DFT results

Calculations on wurtzite AlN with B on 8.33% of the cation sites (stress-free, one quasi-random Al44B4N48 cell) with r²SCAN+rVV10 (remark: not checked against measurements) yield a unit-cell edge length a of 3.061 angstrom and a cell length c of 4.906 angstrom.

With rev-vdW-DF2, we obtain for adsorbed cyclo[CCH$_{2}$CH$_{2}$CHCHCH$_{2}$CH$_{2}$CH] on the Si-terminated IrSi(011) surface (axes b < a < c) (remark: this method missed its lab check) a formation energy relative to CH$_{4}$(g) and H$_{2}$(g) of 7.12 eV.

With PBEsol, we obtain for a single Pd adatom on Mo(110) (remark: the same calculation in r2SCAN+rVV10 missed its lab check on metal adatoms) an E$_{ads}$ (vs. isolated atom, negative = bound) of -4.830 eV.

Calculations on CH$_{3}$C(C)CH$_{2}$* + O* → CH$_{3}$C(C)CH* + OH* on W(110) with RPBE//rev-vdW-DF2 (remark: not checked against measurements) yield a reaction energy relative to isolated adsorbed species, without coadsorbate interactions of 0.71 eV.

With LAK on r²SCAN geometries, we obtain for an O atom (neighbours Ga at 1.84 Å (which has 4 O), In at 2.13 Å (5 O), In at 2.23 Å (5 O); 2.42 Å from the defect) at interstitial H (charge -1; as H on metal; nearest metals In at 1.9 Å, In at 2.0 Å, In at 2.4 Å, Ga at 2.7 Å and Ga at 3.2 Å) in a-InGaO (In:Ga = 2:1) (remark: such values missed their lab check; a learned potential made the glass; usually not the lowest form at this charge) a ¹⁷O C_Q of 4.59 MHz and a η (EFG) of 0.51.

With LAK on r²SCAN geometries, we obtain for an O atom (neighbours Zn at 1.98 Å (which has 4 O), Zn at 2.07 Å (5 O), Zn at 2.08 Å (4 O), In at 2.22 Å (5 O); H at 2.21 Å; 2.21 Å from the defect) at interstitial H (charge 0; as H on metal; nearest metals Zn at 1.7 Å, Zn at 2.0 Å, Zn at 2.2 Å, Zn at 2.7 Å and Zn at 2.8 Å) in amorphous In-Zn oxide (In:Zn = 1:3) (remark: a learned potential made the glass; the structure isn't a minimum in HSE06; this form is never the stable one in HSE06) an integrated s spin density within the atom's PAW sphere of 0.008 electrons and a p-orbital spin population in the atom's PAW sphere of 0.157 electrons.

With PBEsol, we obtain for Ga2O3 in C2/m (β-gallia-type structure, axes b < c < a, β = 104°, in uniaxial strain normal to (001), lateral lattice held) (remark: past the first instability in r2SCAN) a true axial stress σ$_{t}$ under 15% tensile strain of 8.25 GPa.

Calculations on CH$_{2}$CC* + O* → CHCC* + OH* on Ni(111) with r²SCAN+rVV10//rev-vdW-DF2 (remark: not checked against measurements) yield a reaction energy relative to isolated adsorbed species, without coadsorbate interactions of 0.27 eV.

Calculations on cubic Laves phase Au$_{2}$Pb (r²SCAN geometry) with r²SCAN with spin–orbit coupling + Boltzmann transport with a constant mean free path (remark: the same calculation in r2SCAN missed its lab check) yield an apparent carrier conc. n$_{Hall}$ at 295 K (from magnitude of avg. R$_{H}$) of 0.223 ×10²² cm⁻³ and a μ$_{H}$/λ at 295 K (mean free path λ in nm) of 5.88 cm²/(V s).

Calculations on Sb incorporated on the Zr sublattice (Sb$_{Zr}$) in zirconia (ZrO$_{2}$) in P4$_{2}$/nmc with DD-RSH-CAM (remark: this method missed its lab check) yield a maximum stable charge state, q$_{max}$ of 1 e and a minimum stable charge state of -1 e.

With PBEsol, we obtain for a H interstitial (H$_{i}$) in gold (Au) in Fm$\bar{3}$m (remark: not checked against measurements) a relative formation energy of H (most stable site = 0) of 0.00 eV.

Calculations on SiH$_{3}$SiH$_{2}$* → SiH$_{3}$* + SiH$_{2}$* on Si-terminated RhSi(011) (MnP type, lattice parameters b < a < c) with harmonic transition-state theory on RPBE//rev-vdW-DF2 (remark: the saddle has no imaginary mode on a rigid slab; the saddle is mainly another motion than the bond's breaking) yield a log10 of the backward rate constant in site⁻¹ s⁻¹ at 300 °C and unit coverages of 5.2.

With LAK on r²SCAN geometries, we obtain for an O atom (bonded to 3 In; 3.04 Å from the defect) at an O vacancy holding one H (charge -1; as H on metal; the missing O was bonded to 4 In; nearest metals In at 1.7 Å, In at 1.9 Å, In at 2.2 Å, In at 3.1 Å and In at 3.7 Å) in amorphous In-Ga-Zn-O (In:Ga:Zn = 10:1:1) (remark: such values missed their lab check; a learned potential made the glass; it may ionize in a larger cell; metals trap two of the electrons, and in HSE06 such forms are almost never as stable as charge +1) a ¹⁷O C_Q of -3.85 MHz.

Calculations on Hf$_{0.5}$Zr$_{0.5}$O$_{2}$:Al,Ge (antipolar Pbca, Al = 6.25% of cations, Ge = 3.12% of cations, compensating V_O = 1.56% of O sites) (fully relaxed, single Zr$_{15}$Hf$_{14}$Al$_{2}$GeO$_{63}$ SQS) with PBEsol (remark: not checked against measurements) yield a total energy difference with respect to the polar Pca2_1 polymorph of 12.3 meV per formula unit.

With HSE06-D3(BJ)//r²SCAN+rVV10, we obtain for the reaction GaCl2* + F* → Ga vacancy + GaFCl2(g) at a top Ga atom (originally bonded to 5 F) on GaF3(01-12) at its fivefold site (2.01 nm² cell) (remark: not checked against measurements; a state may be metastable) an energy change on desorption of the etch product of 3.25 eV.

Calculations on gas-phase fragmentation of the MoCl$_{3}$Br⁻ anion to MoCl$_{2}$Br⁻ and atomic chlorine with ωB97M-V//ωB97X-D3(BJ) (remark: not checked against measurements) yield an energy change on dissociation at 0 K of 3.66 eV.